DFT results

| formula | symmetry | method | remark | DOS near E<sub>F</sub> (about ±0.4 eV) [states/eV per atom] |
|---|---|---|---|---|
| V2CN | P4/mmm | DFT-LDA | - | 0.678 |
| VMo2NbO8 | Pmmm | AM05 | doubtful | 0.569 |